DFT results

1. In4SbAs3Si4S4 [R3m]: PET-OMat-S (machine-learned potential) heat of formation 0.00 eV per atom
2. MoReSe2Te2 [P-6m2]: LDA (remark: doubtful: it includes the strain energy of another functional's geometry) heat of formation -0.15 eV per atom
3. Ba2PtNiO6 [Fm-3m]: r²SCAN heat of formation -1.74 eV per atom
4. SrTiV2O8 [P-3m1], started as P-3: LDA (remark: doubtful: it includes the strain energy of another functional's geometry) heat of formation -3.03 eV per atom
5. SrCo4P3 [P4/mmm]: r²SCAN heat of formation -0.71 eV per atom
6. Cr2Au5Si [Pbam]: MS0 (remark: not the ground state; doubtful: it includes the strain energy of another functional's geometry) heat of formation 0.02 eV per atom
7. Sr2Rh4NiBi3 [P-4m2]: GGA-PBEsol heat of formation -0.29 eV per atom
8. Pt3Mg7 [Im-3m]: OFR2 (remark: doubtful: it includes the strain energy of another functional's geometry) heat of formation -0.57 eV per atom